Calculated properties

compound	space group	case	theory	remark	conduction band minimum below the vacuum level [eV]	experiment
CaPS3	-	2D sheet	HSE06 hybrid DFT	-	3.8	-
CdInSbSe	-	(11-20) film, about 9 Å thick (on the ordered crystal's own axes), with P for the outermost Sb	r2SCAN meta-GGA	-	4.2	-
LiTl2GaF6	P-3m1	(11-20) surface, 5.9 Å film	HSEsol	-	2.1	-
BaMgBiH	No. 129	(100)-oriented surface, slab thickness = 7.1 Å	HISS	-	2.6	-
Cu2O	No. 63	(100)-oriented surface, slab thickness = 3.7 Å	r2SCAN meta-GGA	-	4.1	Cu2O (cuprite, Pn-3m): electron affinity 3.3 eV (approximate)
vacancy-ordered double perovskite Rb2ZrCl6	Fm-3m	(111) surface, 17.5 Å film	r2SCAN meta-GGA	-	3.2	-
RbNa2Bi	No. 225	(110)-oriented surface, slab thickness = 11.3 Å	HSE06 hybrid DFT	-	2.5	-
Cs2SnCl3Br	No. 107	(100)-oriented surface, slab thickness = 8.2 Å	DFT (PBEsol)	-	2.6	-
Gd2Te3	No. 62	(100)-oriented surface, slab thickness = 11.9 Å	DFT (PBEsol)	-	5.3	-
CsBi2F7	-	(100)-cut slab, thickness ≈ 7 Å, indices referred to the ordered cell, Br substituted for the outermost F	DFT (PBEsol)	-	3.8	-
CaAgBi	No. 186	(10-10)-oriented surface, slab thickness = 8.3 Å	r2SCAN meta-GGA	-	4.1	-
Pb3SSe2	No. 11	(010)-oriented surface, slab thickness = 4.3 Å	WC	-	3.2	-
CaAuSb	No. 186	(11-20)-oriented surface, slab thickness = 9.3 Å	DFT (PBEsol)	-	3.6	-
BaSF	C2/m	(100) surface, 5.9 Å film	HSE12s	-	1.2	-
Ge4SSe2Te	Pm	sheet, 2 layers	HSE06 hybrid DFT	doubtful	3.3	-
CeSiO4	I41/amd	(110) surface, 9.9 Å film	mTASK	-	5.3	-
Sb2SeTe2	No. 11	2D sheet, 1L	DFT-LDA	-	4.6	-
HfSeHBr	No. 160	2D sheet, 1L	HSE06+D3(BJ)	doubtful	3.6	-
Mg2ZnN2	No. 139	(110)-oriented surface, slab thickness = 13.3 Å	DFT (PBEsol)	-	3.6	-
BaAg2Te2	Pnma	(010) surface, 9.2 Å film	DFT-LDA	-	3.4	-
RhAsTe	No. 14	(010)-oriented surface, slab thickness = 6.2 Å	DFT (PBEsol)	-	4.6	-
GeS2	Fdd2	(010) surface, 20.7 Å film	HSE06 hybrid DFT	-	4.2	-
B2NP	No. 26	(110)-oriented surface, slab thickness = 12.5 Å	HSE12	-	3.7	-
CsCuSe	Cmcm	(100) surface, 10.9 Å film	mBEEF	-	1.2	-